First-principles data

When Cu6AgAuZn4 (No. 139) is calculated with DFT (PBEsol), the N(E) within ~0.4 eV of E_F is 0.271 states/eV per atom.

We ran DFT (PBEsol) on LaSn2BiO6 (No. 148) (+1.5% uniaxial strain along [11-20]) and found that its ΔE vs. the undeformed cell is 0.577 meV/atom and its uniaxial stress σ (positive in tension) is 0.880 GPa.

We ran MACE-MPA-0 (machine-learned potential) on Ca2SnBiO6 (No. 146) and found that its stiffness matrix element C44 is 57.21 GPa, its Hill-averaged Poisson ratio is 0.300, its longitudinal wave velocity of the polycrystalline aggregate is 5.681 km s⁻¹, its transverse acoustic velocity v_T in polycrystalline form is 3.034 km s⁻¹ and its θ_D from elastic constants is 414.8 K.

When Pb5Se5O (No. 12) is calculated with MS-PBEl (remark: doubtful: it includes the strain energy of another functional's geometry), the enthalpy of formation is -0.3 eV/atom.

We ran SCAN on SbTe (No. 225) (on the lattice of AsTe) and found that its N(E) within ~0.2 eV of E_F is 0.457 states/eV per atom and its average electron speed at the Fermi level is 16.82 10⁵ m/s.

We ran DFT (PBEsol) on Ga2Al4AsSb5 (No. 25) and found that its min. optical phonon freq. at Γ (imag. as negative) is 45.13 1/cm.

We ran M06-HF on NiSiS (No. 29) and found that its calculated minimum direct band gap is 5.911 eV.

When cubic CaTiO3 is calculated with r2SCAN meta-GGA, the enthalpy of formation is -3.4 eV/atom. In the lab, CaTiO3 (Pnma) shows a formation enthalpy of -1660 kJ/mol (298 K).